[r²SCAN with HSE06 band edges] Cu2HfTe2Se (C2/m, no. 12), Nb dopant on a Hf site (Nb_{Hf}): unpaired-spin count for q = +1 = 0.00, unpaired-spin count for q = 0 = 1, unpaired-spin count for q = -1 = 2
[r²SCAN with HSE06 band edges] pyrite-type MgSe2 (Pa-3), N on Se's site (remark: further charges may be stable): unpaired-spin count for q = 0 = 1, unpaired-spin count for q = -1 = 0.00